Crystal	Case	Functional	Remark	Reaction energy per molecule relative to the uncoated surface and gas-phase molecules (negative = favorable) [eV]	Substrate work function before coating [eV]
bare Mo(110) substrate	ordered monolayer of the phosphonic acid C6H7O3P (R-PO(OH)2 → RPO3H* + ½ H2, R = phenyl), packing density 4.09 molecules/nm², 2 per supercell	BEEF-vdW on rev-vdW-DF2 geometries	not checked against measurements	-2.57	4.79